Calculations on Yb2Zn(SO4)2(TeO3)2 (space group P-1) with r2SCAN meta-GGA yield an elastic constant (C44) of 32.8 GPa, an elastic constant (C55) of 26.4 GPa, an elastic constant (C66) of 30.8 GPa, an elastic constant (C14) of -16.1 GPa, an elastic constant (C15) of -6.6 GPa and an elastic constant (C16) of 3.8 GPa.